First-principles data

| formula | case | theory | remark | segregation energy from a substitutional site in bulk NiSi (negative if bound) [eV] |
|---|---|---|---|---|
| substitutional Sn on Si sites at the (110) twin boundary of MnP-type NiSi | solute swapped for a Si atom 1.9 Å from the plane of the boundary, one per 0.68 nm² of boundary area | DFT (r2SCAN) | not checked against measurements | 0.09 |